Within HSE06 hybrid DFT, Mg-site Pt in magnesia (Fm-3m, No. 225) (charge +1, spin 1/2, about D4h symmetry, nucleus: Mg with 6 O at 2.02 to 2.11 Å, 4.28 Å from the atom with the most spin, mean of 2 alike) is found to have a magnesium-25 quadrupole coupling constant eQV_zz/h of -4.27 MHz, a η of 0.00, a Voronoi spin population of the atom of 0.011 electrons, a spin-up minus spin-down s occupation in the atom's PAW sphere of 0.002 electrons, an integrated p spin density inside the atomic PAW sphere of 0.003 electrons and a d-orbital spin population in the atom's PAW sphere of 0.001 electrons.